Simulation summary

When tetrakis(tert-butoxo)hafnium adsorbed on bare Cu(111) (1.48 nm² cell) is calculated with r2SCAN+rVV10, the adsorption energy of the intact molecule, negative when bound is -1.62 eV.

When (diisopropylamino)silane adsorbed on a full inhibitor layer of butanethiol (bound by BuSH → C4H9S* + ½ H2; 5.9 per nm²), less one molecule per cell, on Mo (110), bare (surface cell area 1.54 nm²) is calculated with rev-vdW-DF2//r2SCAN+rVV10 (remark: not checked against measurements), the adsorption energy of the intact molecule, negative when bound is -0.43 eV.

We ran rev-vdW-DF2//r2SCAN+rVV10 on bis(ethylcyclopentadienyl)ruthenium adsorbed on a full inhibitor layer of HCOOH (bound by HCOOH → CHO2* + ½ H2; 5.6 per nm²), less one molecule per cell, on bare TiN(100) (1.78 nm² cell) (remark: not checked against measurements) and found that its adsorption energy of the intact molecule, negative when bound is -0.77 eV.

When butanethiol adsorbed on a-SiO$_2$ with an OH site density of 4.1 sites/nm² (surface cell area 1.45 nm²) is calculated with rev-vdW-DF2//r2SCAN+rVV10 (remark: not checked against measurements; one patch of a glass that a learned potential made; the slab has a lower form), the adsorption energy of the intact molecule, negative when bound is -0.90 eV.